DFT results

* the reaction 3 Ir(acac)3(g) + 5 SiH4(g) → Ir3Si5(s) + 9/2 CH3CHCH2(g) + 9 CH2CO(g) + 9/2 C2H4(g) + 9/2 CO2(g) + 10 H2(g), acac: acetylacetonate: optB88-vdW//rev-vdW-DF2 (remark: this method missed its lab check, putting depositions too far uphill) ΔE_elec of reaction 10.26 eV, free energy of reaction, ΔGr, at 200 °C and a partial pressure of 1 bar for each gas -9.91 eV, free energy of reaction, ΔGr, at 300 °C and a partial pressure of 1 bar for each gas -13.66 eV, free energy of reaction, ΔGr, at 400 °C and a partial pressure of 1 bar for each gas -17.41 eV
* single In atom on free-standing ML 1H-MoS2 with an in-plane S divacancy, both vacancies in the top face at adjacent sites: HSE06+rVV10 on r²SCAN+rVV10 geometries (remark: not checked against measurements) Ea for penetration of the sheet from above, from the landing site 4.71 eV, activation energy for passing through the sheet from below, starting from the landing site 4.26 eV